DFT results

With DD-PBE0 on HSE06 geometries, we obtain for a substitutional N impurity at the O site neighboring a substitutional Ge impurity at the Al site in sapphire (alumina) (charge +1, spin 1/2, about C1 symmetry, nucleus: Al with 5 O at 1.82 to 1.98 Å and 1 N at 2.05 Å, 2.05 Å from the atom with the most spin) a net spin on the atom (in its Voronoi cell) of 0.006 electrons.